DFT results

compound; symmetry; case; functional; remark; result
2H-molybdenum(IV) sulfide; -; neutral V_{S}, biaxially strained by +1% in the (0001) plane, cell of 24 atoms; PBE+D3(BJ); -; "mean outward shift of the defect site's first shell of neighbours -0.024 Å; largest shift of a host atom 0.038 Å"
ordered NiGe0.5Si0.5 (010); Pmc2_1; slab thickness = 5.7 Å; DFT (LDA); doubtful: it includes the strain energy of another functional's geometry; surface energy 2.39 J/m²
HfZrGe2O8; I-4; neutral Ge vacancy (site 2 of 2), 24-atom cell, from the pure elements; DFT-PBEsol; -; formation energy 11.30 eV
Ga2SiTe (11-20); P3m1; slab thickness = 8.3 Å; DFT-PBE; -; ionization energy 4.90 eV
H4PF; P63mc; neutral H vacancy (next to 1 P), 36-atom cell; PBE+D3; -; "calculated widest gap near the Fermi level 2.605 eV; calculated gap between filled and empty levels 1.828 eV"
In2Ga2AlAs5; R3m; neutral Al-on-In antisite (site 1 of 2), 40-atom cell; DFT-HSE06; -; "calculated widest gap near the Fermi level 0.645 eV; calculated gap between filled and empty levels 0.645 eV"
CsCl-type MgY (110); -; slab thickness = 8.1 Å; DFT (LDA); -; density of states within about 0.2 eV of the Fermi level 1.137 states/eV per atom
ordered In0.5Al0.5As0.5Sb0.5; R3m; Ge_{As}, 1 out of 7; DFT-PBEsol; -; density of states within about 0.4 eV of the Fermi level 0.133 states/eV per atom
t-hafnium dioxide (101); -; slab thickness = 11.9 Å; SevenNet-l3i5 (machine-learned potential); -; surface energy 1.07 J/m²
HfSiN2O; Cm; -; MACE-MPA-0 (machine-learned potential); -; volume 14.3 Å³ per atom
SiO2 (silicon dioxide); P1; neutral H_{i}, Si-rich limit, 24-atom supercell; PBE+D3(BJ); doubtful: it includes the strain energy of another functional's geometry; formation energy 2.17 eV
β-Li3PO4; Pmn21; As substituting for P, 1 in 4; WC; doubtful: it includes the strain energy of another functional's geometry; substitution energy 4.34 eV